Calculated properties

With r2SCAN ΔSCF on r2SCAN+rVV10 geometries, we obtain for an F atom (bonded to W; one of 3 alike) of intact adsorbed WF6 on amorphous Al2O3 with 7.2 F per nm² (coverage 0.90 per nm²) (remark: its lab check passed, but had no case like this; one small patch, and a learned potential made the glass; the surface is metastable, as it has a lower form; a bond of the surface opens; less sure, as electrons probably drifted into a level that the hole pulls down) a core-level F 1s binding energy (from the vacuum level of the adsorbate-free surface, calibrated to one measured line) of 692.41 eV.